DFT results

## Hg (space group P6_3/mmc, No. 194), substitutional Cd dopant (site 1 of 2), 2.78% Cd doping
DFT-r2SCAN results
remark: doubtful: the cells may differ in a second way, such as a distortion that only some of them made, so their differences needn't come from the stated change
unit-cell parameter a: 3.349 Å
lattice parameter c: 11.34 Å
mean distance between the dopant and its 12 nearest neighbours: 3.340 Å
volume change per atom: -0.686 %

## Cd2ORb2Se2(010) surface (space group C2/m, No. 12), 6.4 Å thick film
HISS results
calculated E_g: 2.78 eV

## M-EuO4Ta
HISS results
largest on-site spin moment: 5.950 μ_B

## ilmenite CdO3Sn, Gd on the Cd site, substituted fraction x = 1/8
DFT-PBEsol results
remark: doubtful
M_tot per cell: 6.97 μ_B
largest on-site spin moment: 6.763 μ_B